Computed values

ramsdellite TiO2 in Pnma, +2.4% uniaxial strain along [001], other dimensions held | DFT (PBEsol) | E(ε) − E(0): 2.083 meV/atom | uniaxial stress σ (positive in tension): 2.447 GPa
PbAu2SiSe4 in I222 | DFT (PBEsol) (remark: doubtful: it relaxed to a cell whose proportions differ from the given one's by over 8%) | ⟨ε_∞⟩: 10.50 | zero-frequency electronic refractive index (directional average): 3.241
ordered Ta0.5Nb0.5B2 in Pmmm | N12 (remark: doubtful: it includes the strain energy of another functional's geometry) | total energy with respect to the P6/mmm-ordered phase: -0.561 meV/atom
orthorhombic OsB2 | optPBE-vdW | heat of formation: -0.17 eV/atom
Ge3Cl8 in F-43c, P = 4 GPa | rVV10 | mean atomic volume: 24.3 Å3/atom
Cs6RbKHg4P4 in Cm | mBEEF | hole effective mass (harmonic mean over directions): 1.544 m_e
FePt5 in P4/mmm | WC | magnetization M: 0.59 μB/atom
NaLiGeTeO6 in R3 | SevenNet-l3i5 (machine-learned potential) | VRH shear modulus G: 33.46 GPa | VRH-averaged elastic modulus E: 83.77 GPa | stiffness matrix element C11: 212.8 GPa | stiffness matrix element C12: 87.92 GPa | stiffness matrix element C13: 12.43 GPa | stiffness matrix element C33: 40.32 GPa
SrSnS2 in R-3m | DFT (PBEsol) | bulk modulus K: 57 GPa
PdAgB2F8 in P-3m1 | optB88-vdW | DOS near E_F (about ±0.4 eV): 0.604 states/eV per atom
MgAl2Se2S2 in C2 | MACE-MPA-0+D3(BJ) (machine-learned potential) | mean atomic volume: 22.7 Å3/atom
Hf4NbN4 in I4/m, at 5 GPa | r2SCAN meta-GGA | mean atomic volume: 12.2 Å3/atom